tetragonal W<sub>8</sub>CoNiSi<sub>2</sub> [P422] was studied in DFT (LDA) (remark: doubtful: it includes the strain energy of another functional's geometry), where its ΔH<sub>f</sub> equals -0.15 eV/atom.
tetragonal HfNbSn<sub>2</sub>O<sub>8</sub> [P-4m2] was studied in DFT-PBE, where its ΔH<sub>f</sub> equals -2.24 eV/atom.
rock-salt hafnium nitride [Fm-3m] was studied in DFT-r2SCAN (remark: doubtful: it includes the strain energy of another functional's geometry), where its ΔH<sub>f</sub> equals -1.89 eV/atom. Measurements on HfN (Fm-3m) find a formation enthalpy of -373.6 kJ/mol (298.15 K).
Within SCAN, trigonal Mo<sub>4</sub>Se<sub>5</sub>Te<sub>3</sub> [P3m1] (remark: doubtful: it includes the strain energy of another functional's geometry) is found to have a ΔH<sub>f</sub> of -0.49 eV/atom.
Within MACE-MPA-0 (machine-learned potential), monoclinic TiNbSe<sub>2</sub>Te<sub>2</sub> [Pm] is found to have a ΔH<sub>f</sub> of -0.80 eV/atom.
Within DFT-PBEsol, orthorhombic SnPb<sub>3</sub>S<sub>4</sub> [Cmmm] is found to have a ΔH<sub>f</sub> of -0.52 eV/atom.
Within DFT-PBEsol, B2 NiSi [Pm-3m] (remark: doubtful: it includes the strain energy of another functional's geometry) is found to have a ΔH<sub>f</sub> of -0.36 eV/atom. Experimentally, NiSi (Pnma) has a formation enthalpy of -83.9 kJ/mol (298 K).
In2TeSe [R3m] was studied in MACE-MPA-0+D3(BJ) (machine-learned potential), where its ΔH<sub>f</sub> equals -0.37 eV/atom.
Within SevenNet-0 (machine-learned potential), tetragonal ReNi<sub>4</sub> [I4/m] is found to have a ΔH<sub>f</sub> of -0.06 eV/atom.
trigonal Lu<sub>2</sub>ScAl<sub>9</sub> [P-3m1] was studied in DFT-PBEsol (remark: doubtful: it includes the strain energy of another functional's geometry), where its ΔH<sub>f</sub> equals -0.44 eV/atom.
tetragonal MgEu<sub>2</sub>Hg<sub>2</sub> [P4/mbm] was studied in PBE+U, where its ΔH<sub>f</sub> equals -0.40 eV/atom.
Within MACE-MPA-0 (machine-learned potential), a nanosheet of Sn<sub>2</sub>ZrTe<sub>4</sub>Se<sub>2</sub> is found to have a ΔH<sub>f</sub> of -0.46 eV/atom.
monoclinic Tl<sub>2</sub>Ga<sub>2</sub>SbBi<sub>3</sub> [Pm] was studied in DFT-PBEsol, where its ΔH<sub>f</sub> equals 0.06 eV/atom.
Within MACE-MPA-0 (machine-learned potential), RbHgSe [Cmcm] is found to have a ΔH<sub>f</sub> of -0.48 eV/atom.
Within PET-OMAD-S (machine-learned potential), orthorhombic Pb<sub>3</sub>C<sub>2</sub>Ge [Cmc2<sub>1</sub>] is found to have a ΔH<sub>f</sub> of 1.19 eV/atom.
Within PBE+U, orthorhombic LuGd<sub>2</sub>Ru<sub>4</sub>Ge<sub>4</sub> [Immm] is found to have a ΔH<sub>f</sub> of -0.54 eV/atom.
Within PET-MAD-S 1.6 (machine-learned potential), Zn5STe4 [R3m] is found to have a ΔH<sub>f</sub> of -0.63 eV/atom.
orthorhombic Co<sub>3</sub>Ag<sub>3</sub>Sn<sub>2</sub> [Pmm2] was studied in DFT-PBEsol, where its ΔH<sub>f</sub> equals 0.21 eV/atom.
Within DFT-r2SCAN, tetragonal Cs<sub>2</sub>HgO<sub>2</sub> [I4/mmm] (remark: doubtful: it includes the strain energy of another functional's geometry) is found to have a ΔH<sub>f</sub> of -1.15 eV/atom.
Within revPBE, tetragonal Ba<sub>2</sub>PTaO<sub>6</sub> [P4/mmm] (remark: doubtful: it includes the strain energy of another functional's geometry) is found to have a ΔH<sub>f</sub> of -2.20 eV/atom.
Within MACE-MPA-0 (machine-learned potential), Ir3O8 [Cmmm] is found to have a ΔH<sub>f</sub> of -0.65 eV/atom.
ZB indium phosphide was studied in DFT (LDA), where its ΔH<sub>f</sub> equals -0.22 eV/atom. Experiment gives it a formation enthalpy of -88.7 kJ/mol, or -0.46 eV/atom (298 K).
Within DFT-PBEsol, hexagonal Nb<sub>5</sub>C<sub>6</sub> [P6<sub>3</sub>/mcm] is found to have a ΔH<sub>f</sub> of -0.15 eV/atom.
Ba2ZrTiO6 [Fm-3m] was studied in DFT-PBE (remark: doubtful: it includes the strain energy of another functional's geometry), where its ΔH<sub>f</sub> equals -3.17 eV/atom.